Calculated properties

Task: estimate the SevenNet-l3i5 (machine-learned potential) result for CuFe5Se6 (space group P-3m1, #164) (-2% [11-20] uniaxial strain).
Answer: total energy per atom referenced to zero strain 1.125 meV/atom and applied uniaxial stress (σ > 0 for tension) -1.106 GPa

Q: What does PBEsol give for InAlN2 (space group P3m1, #156) ((0001) plane strained biaxially by -0.8%)?
A: The total energy per atom referenced to zero strain is 1.759 meV/atom and the average in-plane stress (σxx + σyy)/2 (tensile > 0) is -2.609 GPa.

Q: What does PET-OMAD-S (machine-learned potential) give for TaMoGeSi3 (space group Amm2) (-0.75% biaxial strain in the (001) plane)?
A: The total energy per atom referenced to zero strain is 1.853 meV/atom and the average in-plane stress (σxx + σyy)/2 (tensile > 0) is -2.822 GPa.

Task: estimate the PBE result for SnSi5C4Ge2 (space group P3m1) (-1.5% biaxial strain in the (10-10) plane) (remark: doubtful).
Answer: total energy per atom referenced to zero strain 5.993 meV/atom

Task: estimate the GFN1-xTB (tight binding) result for InGa3N4 (space group Amm2, #38) (-1.5% biaxial (010) strain at constant perpendicular cell length).
Answer: total energy per atom referenced to zero strain 4.284 meV/atom and average in-plane stress (σxx + σyy)/2 (tensile > 0) -3.459 GPa

Q: What does r2SCAN give for antifluorite Li2O (+2% biaxial (111) strain at constant perpendicular cell length)?
A: The total energy per atom referenced to zero strain is 1.871 meV/atom and the average in-plane stress (σxx + σyy)/2 (tensile > 0) is 3.655 GPa.

Q: What does CHGNet 0.3.0 (machine-learned potential) give for pseudobrookite Fe2TiO5 (+3% biaxial (100) strain at constant perpendicular cell length)?
A: The total energy per atom referenced to zero strain is 17.03 meV/atom and the average in-plane stress (σxx + σyy)/2 (tensile > 0) is 7.084 GPa.

Task: estimate the PBE result for SrCaTiSnO6 (space group I-4, #82) (-1.5% biaxial (100) strain at constant perpendicular cell length).
Answer: total energy per atom referenced to zero strain 7.560 meV/atom and average in-plane stress (σxx + σyy)/2 (tensile > 0) -6.305 GPa

Task: estimate the SevenNet-0+D3(BJ) (machine-learned potential) result for Ge2SiN4 (space group Imma, #74) (-3% biaxial (001) strain at constant perpendicular cell length).
Answer: total energy per atom referenced to zero strain 35.90 meV/atom and average in-plane stress (σxx + σyy)/2 (tensile > 0) -21.89 GPa

Q: What does PET-OMAD-S (machine-learned potential) give for MgZnO2 (space group P4/mmm, #123) ((001) plane strained biaxially by +1%)?
A: The total energy per atom referenced to zero strain is 1.642 meV/atom and the average in-plane stress (σxx + σyy)/2 (tensile > 0) is 2.671 GPa.

Q: What does PBEsol give for HfSnO4 (space group Cmmm, #65) (+2.4% biaxial (001) strain at constant perpendicular cell length)?
A: The total energy per atom referenced to zero strain is 17.27 meV/atom and the average in-plane stress (σxx + σyy)/2 (tensile > 0) is 9.212 GPa.

Q: What does PET-OMAD-S+D3(BJ) (machine-learned potential) give for InAl2GaO6 (space group R3, #146) ((0001) plane strained biaxially by +2%)?
A: The total energy per atom referenced to zero strain is 10.84 meV/atom and the average in-plane stress (σxx + σyy)/2 (tensile > 0) is 8.923 GPa.

Q: What does vdW-DF-cx give for MgZnSe2 (space group P3m1, #156) ((0001) plane strained biaxially by -0.8%)?
A: The total energy per atom referenced to zero strain is 0.871 meV/atom and the average in-plane stress (σxx + σyy)/2 (tensile > 0) is -0.731 GPa.

Task: estimate the PBEsol result for a sheet of As2S3 (-2% uniaxial strain in its plane, at right angles to a shortest lattice vector).
Answer: total energy per atom referenced to zero strain 1.726 meV/atom and uniaxial stress as force per unit width (positive for tension) -0.551 N/m

Q: What does PET-OMat-S (machine-learned potential) give for rutile TaO2 (space group P42/mnm) (+2.25% shear strain between [001] and [100])?
A: The total energy per atom referenced to zero strain is 1.795 meV/atom and the shearing stress (τ) is 2.101 GPa.

Q: What does PBE give for In6PAs4Sb (space group P3m1, #156) (uniaxial strain ∥ [0001]: +2.4%, transverse dimensions constant)?
A: The total energy per atom referenced to zero strain is 4.538 meV/atom and the applied uniaxial stress (σ > 0 for tension) is 2.130 GPa.

Task: estimate the PBE result for β-Si3N4 (+2.4% [0001] uniaxial strain) (remark: doubtful).
Answer: total energy per atom referenced to zero strain 8.823 meV/atom

Task: estimate the Tersoff (force field) result for SiGe (space group P63mc, #186) (shear strain of +3% between the [11-20] and [1-100] directions).
Answer: total energy per atom referenced to zero strain 3.331 meV/atom and shearing stress (τ) 1.663 GPa

Q: What does PBEsol give for Pb2ZrTiO6 (space group Pmm2) (+0.75% uniaxial strain along [100])?
A: The total energy per atom referenced to zero strain is 0.362 meV/atom and the applied uniaxial stress (σ > 0 for tension) is 1.181 GPa.

Q: What does PET-OMat-S (machine-learned potential) give for Ga3AlAs4 (space group P-4m2, #115) ((001) plane strained biaxially by +2%)?
A: The total energy per atom referenced to zero strain is 5.877 meV/atom and the average in-plane stress (σxx + σyy)/2 (tensile > 0) is 1.932 GPa.

Task: estimate the PBEsol result for SnSi3 (space group P3m1, #156) (uniaxial strain ∥ [1-100]: +3.6%, transverse dimensions constant).
Answer: total energy per atom referenced to zero strain 11.99 meV/atom and applied uniaxial stress (σ > 0 for tension) 4.588 GPa

Task: estimate the MACE-MPA-0 (machine-learned potential) result for TiSi3O8 (space group R3m, #160) (shear strain of +2.25% between the [0001] and [1-100] directions).
Answer: total energy per atom referenced to zero strain -3.604 meV/atom and shearing stress (τ) 0.800 GPa

Task: estimate the MACE-MPA-0 (machine-learned potential) result for a sheet of HfSnSe2Te2 (-0.5% biaxial strain in its plane).
Answer: total energy per atom referenced to zero strain 0.444 meV/atom and mean in-plane 2D stress (positive = tensile) -0.310 N/m

Q: What does SevenNet-l3i5 (machine-learned potential) give for In2Ga2Al3P7 (space group I-4m2, #119) (-1% [001] uniaxial strain)?
A: The total energy per atom referenced to zero strain is 0.505 meV/atom and the applied uniaxial stress (σ > 0 for tension) is -0.705 GPa.